A C atom (in C2H6Al; bonded to 3 H and Al; one of 2 alike) of the adsorbed product of the step O-SiMe3* + Al2Me6 → O-Al2Me5* + SiMe4 (earlier: SiMe3(NMe2) binds at O-H and loses NMe2 as HNMe2) on low-cristobalite SiO2 (101) facet terminated by single silanols at 4.9/nm² (adsorbed at an areal density of 0.61/nm²) was studied in HSE06 ΔSCF on r2SCAN+rVV10 geometries (remark: not checked against measurements; the product may have lower forms), where its core-level C 1s binding-energy shift (relative to C bonded to 3 H and Al in gaseous Al2Me6) equals -0.29 eV.